Simulation summary

NaErSe2 in R-3m, #166, interstitial H (H_i)
functional: the study of a defect (r²SCAN, against HSE06's band edges)
defect formation energy of interstitial hydrogen in the +1 charge state for E_F at the top of the valence band: 0.73 eV
defect formation energy at mid-gap under the most favorable growth conditions: 2.09 eV

Ge3S4F4 in P-4, #81
functional: r²SCAN+rVV10
mass density: 3.28 g/cm³
energy relative to the most stable decomposition products: 21 meV per atom
cohesive energy E_c: 3.92 eV per atom

Li4(SO4)S in P-42m
functional: LDA
volume per atom: 12.2 Å³ per atom

AgCuHgI4 in I-4, (001) surface
functional: the study of adsorption in HSE06 (starting from r²SCAN's structures)
CO adsorption energy (HSE06): -0.55 eV